First-principles data

Crystal  Case  Method  Remark  Lattice thermal conductivity perpendicular to the c axis at 300 K [W/m-K]  Lattice thermal conductivity along the c axis at 300 K [W/m-K]
4H-SiC  interstitial Li, 4H polytype, charge +1, no free-carrier scattering, 1e20 defects/cm³  PBEsol (partly with r2SCAN force constants) + T-matrix and Boltzmann transport  the same calculation in r2SCAN missed its lab check on dopants that give free carriers; the defect's scattering is probably a little low  362  312